First-principles data

At the rev-vdW-DF2 level, 1T-hafnium disulphide (P-3m1) (-4.5% uniaxial strain along [11-20]) shows an E_strained − E_unstrained of 21.39 meV/atom and a tension-positive uniaxial stress of -7.056 GPa. At the DFT (PBEsol) level, beta-bismuth tetratitanate (+2% biaxial strain in the (001) plane) shows an E_strained − E_unstrained of 7.876 meV/atom and a mean in-plane normal stress in the tension-positive convention of 5.149 GPa. According to DFT (r2SCAN), monoclinic Cu2CdSiS2Te2 (C2) (-2% uniaxial strain along [001]) has an E_strained − E_unstrained of 1.393 meV/atom and a tension-positive uniaxial stress of -0.940 GPa. According to DFT (PBEsol), Mg3Ga2O6 (R3m) (-1.6% biaxial strain in the (0001) plane) has an E_strained − E_unstrained of 5.483 meV/atom and a mean in-plane normal stress in the tension-positive convention of -5.075 GPa. At the rigid-ion Morse (force field) level, rock-salt SrO (Fm-3m) (+1.6% biaxial strain in the (001) plane) shows an E_strained − E_unstrained of 4.812 meV/atom and a mean in-plane normal stress in the tension-positive convention of 2.701 GPa. According to DFT (r2SCAN), monoclinic K2HfCl2I4 (C2/m) (-1.2% uniaxial strain along [001]) has an E_strained − E_unstrained of 0.374 meV/atom and a tension-positive uniaxial stress of -0.270 GPa. According to DFT (r2SCAN), tetragonal HfThCl8 (hafnium thorium chloride) (I-4m2) (+0.5% biaxial strain in the (110) plane) has an E_strained − E_unstrained of 0.218 meV/atom and a mean in-plane normal stress in the tension-positive convention of 0.272 GPa. According to SOGGA11, orthorhombic Mg3SSe2 (Immm) (-2% biaxial strain in the (001) plane) has an E_strained − E_unstrained of 7.580 meV/atom and a mean in-plane normal stress in the tension-positive convention of -3.109 GPa. At the r2SCAN+rVV10+SOC level, orthorhombic Cd3ZnTe4 (cadmium zinc telluride) (Amm2) (+3% uniaxial strain along [100], other dimensions held) shows an E_strained − E_unstrained of 5.992 meV/atom and a tension-positive uniaxial stress of 1.907 GPa. According to DFT-LDA, Ca2SSe (R-3m) (-0.75% uniaxial strain along [0001]) has an E_strained − E_unstrained of 0.321 meV/atom and a tension-positive uniaxial stress of -0.608 GPa. At the optB86b-vdW level, tetragonal FrCsAt2 (P4/mmm) (+0.8% biaxial strain in the (001) plane) shows an E_strained − E_unstrained of 0.487 meV/atom and a mean in-plane normal stress in the tension-positive convention of 0.201 GPa. At the AM05 level, trigonal magnesia (P3m1) (+1.2% shear strain between [1-100] and [11-20]) shows an E_strained − E_unstrained of 0.236 meV/atom and a τ_shear of 0.506 GPa. According to hybrid DFT (HSE06), rhombohedral InGa4P3Sb2 (R3m) (+3% biaxial strain in the (0001) plane) has an E_strained − E_unstrained of 19.23 meV/atom and a mean in-plane normal stress in the tension-positive convention of 3.935 GPa. According to DFT (r2SCAN), monoclinic Cs3RbLi2P2 (cesium rubidium lithium phosphide) (Pm) (+1.5% uniaxial strain along [100]) has an E_strained − E_unstrained of 0.195 meV/atom and a tension-positive uniaxial stress of 0.110 GPa. According to GFN1-xTB (tight binding), monoclinic AlB5P5As (Pm) (+1% uniaxial strain along [010]) has an E_strained − E_unstrained of 0.994 meV/atom and a tension-positive uniaxial stress of 2.356 GPa. At the HSEsol level, manganese aluminum boride MAB phase (+2% biaxial strain in the (001) plane) shows an E_strained − E_unstrained of 13.29 meV/atom and a mean in-plane normal stress in the tension-positive convention of 11.82 GPa.